formula & symmetry & method & result \\
\hline
RbKH$_{2}$ & P4/mmm & GGA-PBE & computed band gap 2.9 eV \\
GaAlSb2 & R-3m & PET-OMAD-S (machine-learned potential) & volume 23 Å³ per atom \\